First-principles data

[r²SCAN with the gap of HSE06, with independent particles] LaMg5Sb9Se9S11 (Cm): maximum refractive index over all polarization directions at a wavelength of 1310 nm = 2.94
[r²SCAN with the gap of HSE06, with independent particles] Y2ScIrS6 (P21/c): maximum refractive index over all polarization directions at a wavelength of 1310 nm = 3.05
[r²SCAN with the gap of HSE06, with independent particles] GaSiAsSe (No. 160): maximum refractive index over all polarization directions at a wavelength of 1310 nm = 2.95